tetragonal GaNi6Ta (111) in P4/mmm, no. 123, NM calculation by r2SCAN → surface energy 2.6 J/m2
tetragonal Ag2BeSe4Sn in I-4, no. 82 by r2SCAN → shear modulus 17 GPa, Young's modulus 48 GPa
rhombohedral Ca4Se3 in R-3m, no. 166 by r2SCAN → density 3.25 g/cm³, energy above competing phases 47 meV/atom, cohesive energy 4.22 eV/atom, states at Fermi level 0.13 per eV per atom
hexagonal AlBGdNi3 (10-12) in P6/mmm, no. 191 by r2SCAN → surface energy 1.9 J/m2
monoclinic InSi16Zr15 in Cm, no. 8, dilute solid solution of indium by r2SCAN (remark: with the In on Si) → heat of solution of the dopant 0.56 eV, heat of solution of the dopant at saturation 0.80 eV, change of volume by one atom of the dopant 10.7 Å³, binding energy of the dopant with a vacancy 0.08 eV
MoSi2-type PdTi2 in I4/mmm, no. 139 by the RPA on formation and cohesion (on r²SCAN's orbitals) → cohesive energy by the RPA 4.71 eV per atom
rhombohedral In3S2Se2 in R-3m, no. 166 by r2SCAN → shear modulus 8 GPa, Young's modulus 21 GPa
orthorhombic Ni2YZr in Pmma, no. 51 by r2SCAN → net magnetic moment 0.0 μB/atom